DFT results

Cd4MgS3Te2 [R3m] by rev-vdW-DF2 (remark: doubtful: it includes the strain energy of another functional's geometry) => formation energy -0.7 eV per atom
Ca3IrAl3Si2 (calcium iridium aluminum silicide) [P-62m, #189] by MACE-MPA-0 (machine-learned potential) (remark: without LO-TO splitting) => highest optical phonon frequency at Γ 319 1/cm
Ti3Pt2PdIn2Al [Amm2, #38] by SevenNet-l3i5 (machine-learned potential) => formation energy -0.7 eV per atom
In3Ga3SSe5 [Cm, #8], +0.5% biaxial strain in the (001) plane by r2SCAN+D3(BJ) => longest S bond length in the first coordination shell 2.392 Å, strain perpendicular to the (001) plane -0.205 %
MnFe2Al3 intermetallic [P4/mmm, #123] by r²SCAN (remark: doubtful: it relaxed to a cell whose proportions differ from the given one's by over 8%) => elastic constant C44 43.36 GPa, maximum local spin moment 3.388 μ_B
Y2CoPtB [P4/mmm], +1.5% biaxial strain in the (110) plane by r²SCAN => a-axis lattice constant 5.026 Å, length of lattice vector c 3.706 Å, crystal density 7.855 g/cm³, mean distance to the closest neighbouring atom 2.371 Å, distance from platinum to the closest atom in its first coordination shell 3.122 Å, longest Pt bond length in the first coordination shell 3.122 Å
LaIrCu [P-6m2] by BLYP => density of electronic states g(E) within roughly 0.2 eV on either side of the Fermi level 0.682 states/eV per atom, average vF 3.351 10⁵ m/s
WMoAl10 [P312] by GGA-PBEsol => intrinsic resistivity at 300 K 12 μΩ-cm
Hf3P4 (hafnium phosphide) [I-43d, #220] by GGA-PBEsol => formation energy -1.1 eV per atom
YAu2Mg2 intermetallic [I4/mmm, #139] by r2SCAN+SOC => density of electronic states g(E) within roughly 0.2 eV on either side of the Fermi level 0.498 states/eV per atom
LaSO3Cl [P21/m] by r²SCAN => mean clamped-ion dielectric constant 2.773, directionally averaged long-wavelength refractive index 1.665
In4NAs3 [Pmm2] by LDA (remark: doubtful: it includes the strain energy of another functional's geometry) => formation energy -0.1 eV per atom